formula  symmetry  theory  result
HfNb2C2  Immm  r2SCAN  unscreened plasma energy of the conduction electrons 4.15 eV; lowest bare plasma energy over all polarisations 2.57 eV; lowest bulk plasmon energy 11.79 eV; percentage of solar radiation absorbed by an opaque slab 48 %; luminous transmittance of a 10 nm thick film 28 %; spectral width of the hyperbolic regime 0.00 eV
LaGa4  I4/mmm  r2SCAN  unscreened plasma energy of the conduction electrons 5.18 eV; lowest bare plasma energy over all polarisations 3.04 eV; lowest bulk plasmon energy 13.42 eV; localised surface plasmon Q factor (−ε_1/ε_2) for 633 nm light 0.23; percentage of solar radiation absorbed by an opaque slab 33 %; luminous transmittance of a 10 nm thick film 15 %